Computed values

r²SCAN+rVV10 run on Cmcm TaB(010) on Cmc21 ZrGeTe4(010) finished: shortest interatomic distance across the interface = 2.55 angstrom, potential step due to the interface dipole = -0.480 eV
r²SCAN+rVV10 run on hexagonal TaS2 (0001) grown on hexagonal CdS (10-10) finished: shortest interatomic distance across the interface = 2.88 angstrom, potential step due to the interface dipole = -0.0410 eV
r²SCAN+rVV10 run on Fm-3m GeTe(100) on Fd-3m C(111) finished: shortest interatomic distance across the interface = 2.08 angstrom
r²SCAN+rVV10 run on P4/nmm ZrSiSe(001) on I-42m Cu2CdSiTe4(110) finished: shortest interatomic distance across the interface = 2.35 angstrom, potential step due to the interface dipole = -0.0434 eV
r²SCAN+rVV10 run on trigonal PtTe2 (0001) grown on orthorhombic Ag2BaSnS4 (010) finished: shortest interatomic distance across the interface = 3.31 angstrom, potential step due to the interface dipole = -0.188 eV
r²SCAN+rVV10 run on monoclinic Ni3Sn4 (100) grown on orthorhombic Sc2Se3 (001) finished: shortest interatomic distance across the interface = 2.27 angstrom, potential step due to the interface dipole = -0.258 eV
r²SCAN+rVV10 run on cubic Cu (111) grown on orthorhombic Ca2SiO4 (110) finished: shortest interatomic distance across the interface = 3.04 angstrom, potential step due to the interface dipole = 1.90 eV
r²SCAN+rVV10 run on Pm-3n Nb3Pt(111) on R-3m Ca2AsI(0001) finished: shortest interatomic distance across the interface = 2.80 angstrom, potential step due to the interface dipole = -0.0395 eV